First-principles data

Crystal, Case, Theory, Remark, "Slope of the formation energy with tensile biaxial strain in the (001) plane (charge -2, Fermi level at the valence band top) [meV/%]", "Slope of the formation energy with tensile strain under uniaxial stress along [100] (charge -2, Fermi level at the valence band top) [meV/%]"
m-hafnia, "Mg_Hf-Ta_Hf complex, lowest-energy configuration for each charge state", DD-r2SCAN, the supercell may bias an open shell's anisotropy; not checked against measurements, -4, -92